[DFT-r2SCAN] CuBiLa2S5(101) surface (#62), top layer LaS, then Bi, from the bulk band edges: valence band maximum below the vacuum level = 5.2 eV
[r2SCAN+rVV10] WSeS (P-3m1), (0001) surface, ending in Se over W, Se and S, from the bulk band edges: valence band maximum below the vacuum level = 5.1 eV
[DFT-HSE06] Ga2BaSb2(100) surface (#62), top layer GaSb, then Sb, from the bulk band edges: valence band maximum below the vacuum level = 4.7 eV
[DFT-HSE06] MgP4(001) surface (#14), top layer P, then 2 P, from the bulk band edges: valence band maximum below the vacuum level = 5.6 eV
[DFT-HSE06] Cu2SrO4(110) surface (#88), top layer a half layer of Sr, then O, from the bulk band edges: valence band maximum below the vacuum level = 6.5 eV
[r2SCAN+U] Mg2FeNbO6 (R3), (11-20) surface, ending in O over O, O and Mg2FeNb, from the bulk band edges: valence band maximum below the vacuum level = 7.2 eV
[DFT-r2SCAN] BaGe4O9(10-11) surface (#150), top layer a half layer of O, then Ge, from the bulk band edges: valence band maximum below the vacuum level = 8.0 eV
[DFT-r2SCAN] BaSi4O9 (P-6c2), (11-22) surface, ending in O over 2 O, SiO, O, O and Si, from the bulk band edges: valence band maximum below the vacuum level = 7.7 eV
[DFT-HSE06] CuCs2F6(100) surface (#139), top layer 2 F, then Cs2CuF2, from the bulk band edges: valence band maximum below the vacuum level = 9.7 eV
[DFT-HSE06] MoTbO4F(10-2) surface (#14), top layer O, then F and 2 O, from the bulk band edges (remark: 4f levels left out): valence band maximum below the vacuum level = 8.9 eV
[DFT-HSE06] ZnCaOS(10-10) surface (#186), top layer a half layer of Zn2O2, then CaS, from the bulk band edges: valence band maximum below the vacuum level = 6.0 eV
[r2SCAN+U] rhombohedral BiFeO3 (R3c), (11-20) surface, ending in O over O and O, from the bulk band edges: valence band maximum below the vacuum level = 6.7 eV
[r2SCAN+rVV10] Sr5TeSe4 (I4/m), (110) surface, ending in half a plane of SrTe over SrSe, from the bulk band edges: valence band maximum below the vacuum level = 5.0 eV
[DFT-HSE06] ZnBa3ON2(001) surface (#123), top layer BaO, then Ba, from the bulk band edges (remark: The ionisation energy lies outside the usual range, so it may be wrong): valence band maximum below the vacuum level = 2.5 eV
[DFT-HSE06] PtNa2C2(11-20) surface (#164), top layer PtNa2C2, then PtNa2C2, from the bulk band edges: valence band maximum below the vacuum level = 4.5 eV
[DFT-r2SCAN] Ru2Y2O7(110) surface (#227), top layer a half layer of YRu, then 2 O, from the bulk band edges: valence band maximum below the vacuum level = 4.3 eV
[r2SCAN+rVV10] Al(OH)2I·2H2O(110) surface (#15), top layer H, then I, from the bulk band edges: valence band maximum below the vacuum level = 7.3 eV
[r2SCAN+rVV10] C10H15CaNO9P2(010) surface (#2), top layer 2 H (out of 3 H), then O, H, H (out of 3 H), H2O2, H, C2H and C4HO4, from the bulk band edges: valence band maximum below the vacuum level = 6.3 eV
[DFT-r2SCAN] NbGaCa2O6(110) surface (#12), top layer a half layer of Ga, then O, from the bulk band edges: valence band maximum below the vacuum level = 5.9 eV
[DFT-HSE06] AlGaCu2S4(102) surface (#82), top layer AlGaCu2S4, then AlGaCu2S4, from the bulk band edges: valence band maximum below the vacuum level = 6.2 eV
[r2SCAN+rVV10] C8H8Br2CoN2S2(10-1) surface (#15), top layer Br, then 2 H, from the bulk band edges: valence band maximum below the vacuum level = 6.0 eV
[r2SCAN+rVV10] SnZn2Se4(100) surface (#121), top layer 2 Se, then Zn2Sn, from the bulk band edges: valence band maximum below the vacuum level = 6.3 eV
[DFT-r2SCAN] V2Zn2O7(001) surface (#2), top layer O, then O and Zn, from the bulk band edges: valence band maximum below the vacuum level = 7.4 eV
[r2SCAN+rVV10] ordered Mg0.75Cd0.25Se(110) surface (#215), top layer MgCdSe2, then Mg2Se2, from the bulk band edges: valence band maximum below the vacuum level = 6.6 eV